{"formula": "α-cristobalite SiO2(101) with 2.4 OSiMe3 and 2.4 OH per nm²", "case": "etch step (*O)Si(CH3)3 + FNO(g) → (*O)SiF(CH3)2 + CH3(NO)(g) (FNO replacing CH3), 1.63 nm² cell", "xc": "r2SCAN+rVV10", "remark": "not checked against measurements; a better way to the gas may need less; a structure isn't fully relaxed", "energy of the desorbed gaseous product relative to its adsorbed state [eV]": 0.37}